DFT results

We ran DFT-r2SCAN on F as an interstitial at the interface of TiN(111) on 4H-SiC(0001) (3.05×10¹⁴ per cm²) (remark: the cell has a built-in field; an idealized interface; this method failed its lab check on Si and Ge) and found that its electron barrier is 2.16 eV and its hole barrier is 0.44 eV.

We ran DFT-r2SCAN on WRh3 on Ga2AsSb(110) and found that its interface energy is 0.31 J/m².

We ran r2SCAN+rVV10 on Fm-3m rhodium(111) on a Pnma SrCaGe(001) substrate and found that its shortest distance across is 2.41 Å and its interface dipole is 2.76 eV.

We ran r2SCAN+rVV10 on C2/m Ni3Sn4(001) on a P4/nmm lead chlorofluoride (001) substrate (remark: this method failed a lab check: work of separation) and found that its work of separation is 0.42 J/m².

We ran DFT-r2SCAN on PtCoO2 on AlN(10-10) and found that its interface energy is -1.16 J/m².

When Pbcn MgTe2O5(001) on a P4/ncc tristrontium silicate (100) substrate is calculated with r2SCAN+rVV10, the work of separation is 1.53 J/m², the shortest distance across is 1.91 Å and the interface dipole is 1.37 eV.

We ran r2SCAN with hybrid band edges on a film of a-Hf0.7Ti0.3O2 on Si3Ge (remark: a learned potential made the glass; this method failed its lab check) and found that its electron barrier is 0.998 eV and its hole barrier is 3.378 eV.

When Pm-3m NbO(110) on Ia-3 Lu2O3(110) is calculated with r2SCAN+rVV10 (remark: this method failed a lab check: work of separation), the work of separation is 1.49 J/m².

We ran r2SCAN+rVV10 on Fdd2 silver(III) oxide (110) on a Fm-3m lead sulfide (111) substrate and found that its work of separation is 1.60 J/m², its shortest distance across is 2.26 Å and its interface dipole is 2.41 eV.

When Fm-3m yttrium monoselenide (100) on a P63/mmc titanium(10-10) substrate is calculated with r2SCAN+rVV10, the work of separation is 2.01 J/m², the shortest distance across is 2.58 Å and the contact potential is -1.20 eV.

We ran DFT-r2SCAN on substitutional P at the SiO2/Si(001) interface, Si site, abrupt interface model (impurity sheet density 1.69×10¹⁴ cm⁻²) (remark: energies inside the oxide are probably several eV too high; an idealized interface; this method failed its lab check) and found that its energy relative to the main interface site (in place of Si, in the interior of Si) is 0.22 eV, its energy relative to the main interface site (in place of Si, in the sixth atomic layer of Si) is 0.24 eV, its energy relative to the main interface site (in place of Si, in the third atomic layer of Si) is 0.34 eV, its energy relative to the main interface site (in place of Si, in the second atomic layer of Si) is 0.00 eV, its energy relative to the main interface site (in place of Si, in the first atomic layer of Si) is 2.23 eV and its energy relative to the main interface site (in place of O, in the interior of SiO2) is 1.48 eV.

When β-Ga1.5Al0.5O3/β-Ga0.5Al1.5O3, pseudomorphic on β-Al1.25Ga0.75O3(010) is calculated with a dielectric-dependent hybrid + SOC (remark: this method failed a lab check: barrier for holes), the hole barrier from the first layer into the second is 0.228 eV.

When Pca21 zirconia(110) on a C2/m SrBi2O4(100) substrate is calculated with r2SCAN+rVV10, the work of separation is 0.77 J/m², the shortest distance across is 2.16 Å and the interface dipole is 1.29 eV.

When P21/m MoTe2(001) on Fd-3m LaNi2(100) is calculated with r2SCAN+rVV10, the work of separation is 1.32 J/m², the shortest distance across is 2.47 Å and the contact potential is 2.16 eV.

When β-AlGa0.5In0.5O3/β-Ga1.75Al0.25O3, pseudomorphic on β-Ga1.75Al0.25O3(010) is calculated with a dielectric-dependent hybrid + SOC (remark: this method failed a lab check: barrier for holes), the hole barrier from the first layer into the second is -0.082 eV.

We ran HSE06 + SOC on Ge0.875Si0.125/Ge0.625Si0.375, pseudomorphic on Si0.5Ge0.5(001) and found that its electron barrier from the first layer into the second is -0.102 eV, its hole barrier from the first layer into the second is 0.261 eV, its calculated first layer's gap is 0.777 eV and its calculated second layer's gap is 0.936 eV.

We ran DFT-r2SCAN on the vanadium diantimonide/CdZnTe2(110) interface and found that its interface energy is 0.53 J/m².

When the vanadium disilicide/H-terminated diamond(110) interface is calculated with r2SCAN with HSE06 band edges (remark: this method failed its lab check), the electron barrier is 4.98 eV and the hole barrier is 0.32 eV.

When C2/m NbSb2(10-1) on I41/amd SrCu2O2(100) is calculated with r2SCAN+rVV10 with HSE06 band edges (remark: this method failed a lab check: a barrier's change between two metals on one substrate), the electron barrier is 2.15 eV and the hole barrier is 0.95 eV.

We ran r2SCAN+rVV10 on cadmium(0001)/hafnium monosilicide (111) and found that its work of separation is 1.43 J/m², its work of adhesion (at most twice the metal's surface energy) is 0.92 J/m², its contact angle is 0 degrees and its spacing is 1.83 Å.

When P-43m Cu3NbSe4(110) on Fm-3m Rb2O(110) is calculated with r2SCAN+rVV10, the work of separation is 1.34 J/m², the shortest distance across is 1.79 Å and the interface dipole is 0.97 eV.

We ran a dielectric-dependent hybrid + SOC on LaScO3/LaLuO3 on LaInO3(001) (remark: this method failed a lab check: barrier for electrons) and found that its electron barrier from the first layer into the second is 0.837 eV.

We ran DFT-r2SCAN on a film of a-Hf0.5Ti0.5O1.22N0.52 on silicon (remark: a learned potential made the glass; this method failed its lab check) and found that its insulator density is 6.718 g/cm³ and its insulator's optical permittivity is 5.600.

We ran DFT-HSE06 on thallium occupying Ge or Si lattice sites at the interface of germanium on (110)-oriented silicon (impurity sheet density 1.59×10¹⁴ cm⁻²) and found that its segregation energy (from the interior of Si) is -0.36 eV, its segregation energy (from the interior of Ge) is 0.04 eV and its partition energy (inside Ge less inside Si) is -0.40 eV.